Computed values

## ScTi4Cu in P4/mmm
PBEsol results
ΔE_f: -0.01 eV/atom

## NbS in P-6m2
optB88-vdW results
ΔE_f: -1.15 eV/atom

## Nb6MoPt in Pm-3
PBEsol results
ΔE_f: -0.22 eV/atom

## Sb4S5Te in C2/m
r2SCAN+SOC results
ΔE_f: -0.18 eV/atom